First-principles data

Crystal, Space group, System, Functional, Remark, Result
hydroxylated (0001) surface of wurtzite ZnO with 5.6 bridging OH groups per nm², -, "Hf atom (bonded to 3 N and C, and to 2 O of the surface) of intact adsorbed HfCp(NMe2)3, adsorption density 0.92 nm⁻²", PBEsol ΔSCF on r²SCAN+rVV10 geometries, "its lab check passed, but had no case like this; the slab has an unscreened polarization field; partly dissociated, with a bond stretched by over 18%; the slab's own field lowers the top's lines by roughly 0.2 eV against the substrate's; its calibration, in a metal, may not carry over; a bond of the surface opens; less sure for a transition metal in a compound", "core-level Hf 4f7/2 binding energy (from the vacuum level of the adsorbate-free surface, calibrated to one measured line) 18.02 eV"
"clean NiSi(010) (Pnma setting, b the shortest axis)", -, "C atom (bonded to 3 H and B) of intact adsorbed BMe3, adsorption density 0.89 nm⁻²", r²SCAN ΔSCF on r²SCAN+rVV10 geometries, "its lab check passed, but had no case like this; the thin slab distorts; the surface is metastable, as it has a lower form", "core-level C 1s binding energy (from the Fermi level, calibrated to one measured line) 283.69 eV"
alpha-quartz SiO2, P3221, "C on O's site next to F on O's site, net spin 1 μB at charge 0 and 0 μB at charge -1", HSE06 + one-dimensional multiphonon theory, "such values missed their lab check badly, and real capture can be far faster", direct multiphonon capture cross-section at 300 K (electron capture at charge 0) 4.9e-23 cm²; direct multiphonon capture cross-section at 150 K (electron capture at charge 0) 2.1e-23 cm²; direct multiphonon capture cross-section at 450 K (electron capture at charge 0) 2.1e-22 cm²; direct multiphonon capture coefficient at 300 K (electron capture at charge 0) 8.2e-16 cm³/s; activation energy of the capture cross-section near 300 K (electron capture at charge 0) 0.07 eV
"fluorinated monoclinic HfO2(001), with 7.6 bridging F per nm²", -, "recoil ejection of Hf from the surface, kick 25° from the outward normal at a random open azimuth to the Hf atom, which has 4 Hf-O and 2 Hf-F bonds to the surface and lies 1.13 Å below the highest atom, 1.06 nm² cell at 0 K, one trajectory after a recoil of 30.67 eV", r²SCAN molecular dynamics, "may be off, as the trajectory didn't conserve energy well", angle of its flight from the normal (as the Hf2F2O3 comes clear) 61 degrees; kinetic energy of its lateral motion (as the Hf2F2O3 comes clear) 3.89 eV; kinetic energy of its rotation and vibration (as the Hf2F2O3 comes clear) 3.08 eV; kinetic energy of the slab (as the Hf2F2O3 comes clear) 4.26 eV; largest displacement in the slab (as the Hf2F2O3 comes clear) 2.53 Å
"dimerized Si(100) (2×1) fully covered by NH2/H pairs, one per dimer, with the NH2 groups in line along one side of the row", -, "F atom (bonded to Si of the surface; one of 3 alike) of reacted NF3 (split into N (on Si) and 3 × F (on Si)), adsorption density 0.85 nm⁻²", r²SCAN ΔSCF on r²SCAN+rVV10 geometries, not checked against measurements; other products may be lower, core-level F 1s binding-energy shift (relative to F bonded to N in gaseous NF3) -4.50 eV; initial-state part of the F 1s shift (relative to F bonded to N in gaseous NF3) -2.76 eV; final-state (screening) part of the F 1s shift (relative to F bonded to N in gaseous NF3) -1.74 eV
near-surface F out-diffusion in Mo(111), -, "fluorine at 1.9 atoms per nm², moving from its lowest energy minimum at depths of 2.15 to 4.3 Å to its lowest at depths up to 2.15 Å", r²SCAN+rVV10 on rescaled rev-vdW-DF2 geometries, not checked against measurements, overall barrier (without zero-point energy) 0.38 eV
a-Ga-Zn-O (cation ratio Ga:Zn = 2:1), -, "O atom (bonded to 2 Ga and 1 Zn; 2.95 Å from the defect) at an O vacancy (charge +2; the missing O was bonded to 3 Ga; nearest metals Ga at 2.3 Å, Ga at 2.4 Å, Ga at 2.7 Å, Zn at 2.9 Å and Ga at 3.1 Å)", DFT-r2SCAN, "not checked against measurements; a learned potential made the glass; includes a lasting rearrangement of the glass; without the cell's charged background, about 0.2 eV higher per unit of positive charge; with the core hole its sign may differ", initial-state O 1s binding-energy shift (relative to its element's mean in the defect-free film) 0.01 eV; initial-state O 1s binding-energy shift (relative to the same atom without the defect) 0.31 eV
the reaction Rh(hfac)(CO)2(g) + 10 H2O(g) → Rh(s) + 7 CO2(g) + 15/2 H2(g) + 6 HF(g), -, hfac: hexafluoroacetylacetonate, CCSD(T) with measured sublimation enthalpies, -, reaction enthalpy at 298 K -0.80 eV
Ta (tantalum), Im-3m, "randomly distributed Ni_Ta substitutional defects, 3.0 for every 100 atomic sites of the perfect crystal", DFT-PBEsol, -, "root-mean-square displacement of the atoms from their lattice sites 0.03 Å; largest principal strain against the perfect crystal at equal volume (in any cell, uncertain by up to 2 points) 0.2 %"
reaction Ru(dmbd)(CO)3* → Ru(dmbd)(CO)2* + CO* on Ru(10-15), -, "dmbd: 2,3-dimethylbutadiene", RPBE//rev-vdW-DF2, an earlier saddle may be higher; it probably has a faster way to split, activation barrier from the adsorbed reactant 0.25 eV; energy of the transition state relative to the gas-phase reactant -1.64 eV
the reaction HN(CH3)2* → N(CH3)2* + H* on Al-terminated Ni2Al3(10-11), -, -, harmonic transition-state theory on r²SCAN+rVV10//rev-vdW-DF2, the same calculation in rev-vdW-DF2 missed its lab check on barriers, "log10 of the forward rate constant in s⁻¹ (200 °C) 6.0; log10 of the forward rate constant in s⁻¹ (300 °C) 7.3; log10 of the forward rate constant in s⁻¹ (400 °C) 8.2; log10 of the backward rate constant in s⁻¹ (300 °C, per site at unit coverages) 0.5; log10 of the reaction probability per collision from the gas (300 °C) 0.0"
reaction IrCp(CO)2(g) + 15/7 AlH(CH3)2(g) → IrAl(s) + 8/7 AlCp(g) + 2 CO(g) + 25/7 CH4(g), -, -, r²SCAN+rVV10//rev-vdW-DF2, "this method missed its lab check, putting depositions too far uphill", electronic reaction energy -2.86 eV; reaction free energy with each gas at 1 bar (200 °C) -4.36 eV; reaction free energy with each gas at 1 bar (300 °C) -4.69 eV; reaction free energy with each gas at 1 bar (400 °C) -5.01 eV
Ag (silver), Fm-3m, Ca_Ag center, DFT-r2SCAN, not checked against measurements, solution energy (against bulk Ca) -0.45 eV
wurtzite gallium nitride, -, "V_Ga-F_i associate, net spin moment: 1 μB for charge -1, 0 μB for charge -2", DD-r²SCAN, such values missed their lab check, vertical emission energy if radiative (electron capture at charge -1) 0.72 eV; vertical photoionization energy (electron release from charge -2) 2.06 eV; vertical emission energy if radiative (hole capture at charge -2) 1.63 eV; vertical photoionization energy (hole release from charge -1) 2.97 eV
"ZrO2(001) (monoclinic, hydroxylated, bridging OH at 7.5 nm⁻²)", -, "Cl atom (in AlCl2; bonded to Al) of the adsorbed product of the step O-H* + AlCl3 → O-AlCl2* + HCl, adsorption density 0.93 nm⁻²", r²SCAN on r²SCAN+rVV10 geometries, the product may have lower forms, "Bader charge of Cl (ground state) -0.82 e; Bader charge of Cl (with the core hole, counting its charge) 0.03 e; adsorbate's gain of Bader electrons with the core hole (which overstates the charge transfer) 0.14"
interstitial H in amorphous In-Ga-Zn oxide (In:Ga:Zn = 3:1:1), -, "168-atom sample no. 3, Fermi level at the conduction band minimum, against ½H2", HISS, "a learned potential made the glass; the activation energy is too high, to judge by measurements; corrected for the glass's own relaxation", lowest formation energy plus long-range migration barrier (charge +1) 0.43 eV